With HSE06, we obtain for intermetallic Pt4Ag (space group R-3m) (remark: doubtful: it includes the strain energy of another functional's geometry) a ΔE_f of -0.02 eV atom⁻¹.

With HISS, we obtain for the ordered SnAs0.8P0.2(100) surface (space group I4/mmm) (8.0 Å film) a WF of 5.08 eV.